Simulation summary

1. the reaction ScCp2Cl* + SiH3* → ScCp2* + SiH3Cl* on Sc/Si-terminated ScSi(010) (axes c < a < b): harmonic transition-state theory on rev-vdW-DF2 (remark: this method missed its lab check on barriers) base-10 logarithm of the per-site forward rate constant in s⁻¹ at 200 °C and unit coverages -4.6, base-10 logarithm of the per-site forward rate constant in s⁻¹ at 300 °C and unit coverages -1.8, base-10 logarithm of the per-site forward rate constant in s⁻¹ at 400 °C and unit coverages 0.1, log10 of the reverse rate coefficient in s⁻¹ per surface site at 300 °C, for unit coverages of the reacting species 10.6
2. hydroxylated bixbyite In2O3(111), with 3.4 bridging OH per nm², reaction O-SnMe(NMe2)2* + H2O → O-SnMe(NMe2)(OH)* + HNMe2 (co-reactant's ligand exchange; following O-H* + SnMe(NMe2)3 → O-SnMe(NMe2)2* + HNMe2; the grafted Sn is bonded to one O of the surface), 1.78 nm² cell: rev-vdW-DF2//r2SCAN+rVV10 (remark: not checked against measurements) adsorption energy of the reactant before it reacts (negative values mean binding) -0.73 eV, reaction energy after desorption of the gaseous product, relative to the separated reactants -0.30 eV, E(adsorbed products) − E(separated reactants), before desorption -0.68 eV, energy cost of desorbing the gaseous product from the surface 0.38 eV